VTl$_3$O$_4$ (space group Imm2, No. 44), (101) facet by r²SCAN+rVV10 -> surface energy 0.46 J/m²
ZrThO$_4$ (space group P2/c, No. 13), (111) facet by r²SCAN -> surface energy 1.21 J/m²
ZnCdLiTe$_3$ (space group P$\bar{3}$m1, No. 164), (10$\bar{1}$2) facet by r²SCAN+rVV10 -> surface energy 0.22 J/m²
Pt2In2O7 (space group Fd-3m), (110) surface by r²SCAN -> surface energy 1.83 J/m²
PdRhBa$_2$ (space group Cm, No. 8), (110) facet by r²SCAN -> surface energy 0.54 J/m²
BiSn$_2$Co$_3$VTaZr (space group Cm, No. 8), (31$\bar{2}$) facet, NSP calculation by r²SCAN (remark: may be polar) -> surface energy 1.98 J/m²
TiMg$_6$O$_8$ (space group Fm$\bar{3}$m, No. 225), (210) facet by r²SCAN -> surface energy 1.71 J/m²
Sn$_{23}$Bi$_2$Sr$_7$O$_{32}$ (space group P1, No. 1), (100) facet by r²SCAN (remark: may be polar) -> surface energy 0.38 J/m²
MoLaBaLiO$_6$ (space group R3, No. 146), (0001) facet by r²SCAN -> surface energy 0.66 J/m²
MgBi$_2$Te$_4$ (space group C2/m, No. 12), (20$\bar{3}$) facet by r²SCAN+rVV10 -> surface energy 0.40 J/m²
V$_2$Ca$_4$O$_9$ (space group P$\bar{1}$, No. 2), (01$\bar{1}$) facet by r²SCAN+U -> surface energy 0.47 J/m²
Ga$_3$Mg$_3$N$_5$ (space group P2/m, No. 10), (001) facet by r²SCAN -> surface energy 0.71 J/m²